crystal  symmetry  theory  result
AgSc2  Cmcm, orthorhombic  r2SCAN  absorptive part of the interband relative permittivity at 0.5 eV 54; absorptive part of the interband relative permittivity at 0.75 eV 42; absorptive part of the interband relative permittivity at 1 eV 29; absorptive part of the interband relative permittivity at 1.25 eV 19; absorptive part of the interband relative permittivity at 1.5 eV 17; absorptive part of the interband relative permittivity at 2 eV 14
ordered SnTe0.75Se0.25  Cmmm, orthorhombic  r2SCAN+rVV10  absorptive part of the interband relative permittivity at 0.5 eV 12; absorptive part of the interband relative permittivity at 0.75 eV 23; absorptive part of the interband relative permittivity at 1 eV 39; absorptive part of the interband relative permittivity at 1.25 eV 55; absorptive part of the interband relative permittivity at 1.5 eV 61; absorptive part of the interband relative permittivity at 2 eV 51
Sc6GeSe5  C2/m  r2SCAN  absorptive part of the interband relative permittivity at 3 eV 6.5; absorptive part of the interband relative permittivity at 5 eV 7.9
AuBe5  F-43m  r2SCAN  absorptive part of the interband relative permittivity at 3 eV 15; absorptive part of the interband relative permittivity at 5 eV 11
Ca2Pt2As  Immm  r2SCAN  absorptive part of the interband relative permittivity at 3 eV 11; absorptive part of the interband relative permittivity at 5 eV 7.5
CuIrZr2  Fm-3m, cubic  r2SCAN  absorptive part of the interband relative permittivity at 3 eV 7.9; absorptive part of the interband relative permittivity at 5 eV 15
InTeS  Cmcm  r2SCAN+rVV10  absorptive part of the interband relative permittivity at 3 eV 9.5; absorptive part of the interband relative permittivity at 5 eV 9.2
InCu4La2Ge3  P-4m2, tetragonal  r2SCAN  absorptive part of the interband relative permittivity at 3 eV 14; absorptive part of the interband relative permittivity at 5 eV 8.0
Cu4Zn3  I4/mmm  r2SCAN  absorptive part of the interband relative permittivity at 3 eV 9.5; absorptive part of the interband relative permittivity at 5 eV 5.5
Ga2In5Ag  Cmcm, orthorhombic  r2SCAN  absorptive part of the interband relative permittivity at 0.5 eV 196; absorptive part of the interband relative permittivity at 0.75 eV 99; absorptive part of the interband relative permittivity at 1 eV 70; absorptive part of the interband relative permittivity at 1.25 eV 55; absorptive part of the interband relative permittivity at 1.5 eV 36; absorptive part of the interband relative permittivity at 2 eV 18
ZnRh4ZrSc2  R-3m, rhombohedral  r2SCAN  absorptive part of the interband relative permittivity at 3 eV 13; absorptive part of the interband relative permittivity at 5 eV 14
Zn3CuMg2  P63/mmc, hexagonal  r2SCAN  absorptive part of the interband relative permittivity at 0.5 eV 31; absorptive part of the interband relative permittivity at 0.75 eV 36; absorptive part of the interband relative permittivity at 1 eV 53; absorptive part of the interband relative permittivity at 1.25 eV 66; absorptive part of the interband relative permittivity at 1.5 eV 48; absorptive part of the interband relative permittivity at 2 eV 25